Calculated properties

Compound & Symmetry & Functional & Result \\
\hline
pyrite-type SiAs2 & Pa-3 & DFT-r2SCAN & mean net atomic charge of Si from Bader analysis 1.05 e; mean net atomic charge of As from Bader analysis -0.53 e \\
Ag$_3$RhF$_7$ & Cm, #8 & DFT-r2SCAN & magnetic moment per atom 0.09 Bohr magnetons per atom \\
RbKZn$_2$AsP & P3m1, #156 & r2SCAN+rVV10 & effective mass of electrons 0.15 m0 \\
Cu$_3$Sn(PO$_4$)$_4$ & Pm, #6 & DFT-r2SCAN & bulk/shear modulus ratio 1.63; speed of sound (longitudinal) 4.67 km/s; v$_t$ 2.71 km/s; average acoustic velocity 3.01 km/s; Debye temp. 387 K; κ$_L$,min 1.0 W/(m·K) \\
Sr$_4$RhZn$_3$ & Pmm2, #25 & DFT-r2SCAN & reflectance trough wavelength 440 nm; reflectivity at the bottom of the spectral dip 49 % \\
La$_3$Co$_4$Al$_4$ & I$\bar{4}$3m, #217 & DFT-r2SCAN & bare plasma frequency ω$_{pl}$ 1.41 eV; square root of the mean-square Fermi velocity 1.49 ×10⁵ m/s; product of resistivity and mean free path 40.5 ×10⁻¹⁶ Ω m² \\
Sr$_3$AcRhO$_6$ & R$\bar{3}$c, #167 & r2SCAN with spin–orbit coupling & magnitude of the valence-band spin splitting 0.00 meV; α (VB spin splitting) 0.00 eV Å; magnitude of the conduction-band spin splitting 0.00 meV; linear spin-splitting coefficient of the conduction band 0.00 eV Å \\
Li$_2$Tl$_3$Br$_5$ & Immm, #71 & r2SCAN+rVV10 & average volume per atom 27.8 Å³/atom \\
Sm$_3$Pt$_7$Sb$_4$ & C2/m, #12 & DFT-r2SCAN & electronic density of states N(E$_F$) with SO coupling 0.42 per eV per atom \\
CuAu$_{12}$Zn$_7$ & R$\bar{3}$, #148 & DFT-r2SCAN & ΔH$_f$ -0.13 eV per atom \\
Ca$_5$AsN$_5$ & Pbcm, #57 & r2SCAN shifted to the HSE06 gap & E$_{onset}$ (direct absorption, α = 1/μm) 3.09 eV; calculated absorption threshold measured from the band-gap energy 0.22 eV; E$_{onset}$ (direct absorption, α = 10/μm) 3.64 eV; linear absorption coefficient (direct transitions, 589 nm) 0.00 per μm; ideal solar cell efficiency for a 0.5 μm thick absorber with direct absorption only 4.0 % \\
CaAuGe & Imm2, #44 & DFT-r2SCAN & (ρλ)_max (worst transport axis) 37.7 ×10⁻¹⁶ Ω m² \\